First-principles data

[r²SCAN] CaGeF6 [#132]: net spin moment = 0.00 μ_B/atom
[PBE+U] MgMnO2 [C2/c]: net spin moment = 0.00 μ_B/atom
[r2SCAN+rVV10] SrCd2I6 [#162]: net spin moment = 0.00 μ_B/atom
[HSE06] Na2LiSe3 [#1]: net spin moment = 0.00 μ_B/atom
[r²SCAN] MnNi2Pt [#139]: net spin moment = 1.40 μ_B/atom
[r²SCAN] Pb2ThO4 [#129]: net spin moment = 0.00 μ_B/atom
[r2SCAN+rVV10] CsAgPoTe [#129]: net spin moment = 0.00 μ_B/atom
[r²SCAN] TaCo3B2 [#191]: net spin moment = 0.00 μ_B/atom
[r²SCAN] CaLa2S4 [Pbam]: net spin moment = 0.00 μ_B/atom
[r²SCAN] Ba3Ir(CN)3 [#174]: net spin moment = 0.00 μ_B/atom
[r2SCAN+rVV10] La8P3I9 [C2/m]: net spin moment = 0.00 μ_B/atom
[GGA-PBE] TaNbBN [Cmcm]: net spin moment = 0.00 μ_B/atom
[r2SCAN+rVV10] Cs3BiO4 [I-42m]: net spin moment = 0.00 μ_B/atom
[r2SCAN+rVV10] Zr5Sn2Te2S10 [#8]: net spin moment = 0.00 μ_B/atom
[r2SCAN+rVV10] Rb2PdBi2 [Cmcm]: net spin moment = 0.00 μ_B/atom
[r2SCAN+D4] PBr4Cl3 [#11]: net spin moment = 0.00 μ_B/atom
[r2SCAN+rVV10] RbCuBrCl2 [I4/mcm]: net spin moment = 0.00 μ_B/atom
[r²SCAN] Mn2PtGa [I4/mmm]: net spin moment = 0.00 μ_B/atom
[r²SCAN] Ti4NbO5 [#12]: net spin moment = 0.00 μ_B/atom
[HSE06] Co3MnF12 [P-1]: net spin moment = 0.00 μ_B/atom
[r2SCAN+U] LaFe4Al3O12 [P1]: net spin moment = 0.50 μ_B/atom
[GGA-PBE] Ba2Sb2As [#69]: net spin moment = 0.00 μ_B/atom
[r²SCAN] La2Ta4O13 [#139]: net spin moment = 0.00 μ_B/atom
[r2SCAN+U] Cs2Mn3F12 [Cm] (remark: the magnetic order is undecided): net spin moment = 0.65 μ_B/atom
[r²SCAN] MoOs5Si4 [#123]: net spin moment = 0.00 μ_B/atom
[GGA-PBE] Ba2Ag3P2I [#166]: net spin moment = 0.00 μ_B/atom
[r²SCAN] U2Ru3Pt3 [#47]: net spin moment = 0.02 μ_B/atom
[GGA-PBE] Cs4PbMnSe4 [#23]: net spin moment = 0.00 μ_B/atom
[r2SCAN+U] CoAlO3 [C2/m]: net spin moment = 0.00 μ_B/atom
[r2SCAN+U] MnTcCl6 [#148]: net spin moment = 0.25 μ_B/atom
[r²SCAN] Mg2VO3 [#12]: net spin moment = 0.00 μ_B/atom
[r²SCAN] YRhTl5 [#123]: net spin moment = 0.00 μ_B/atom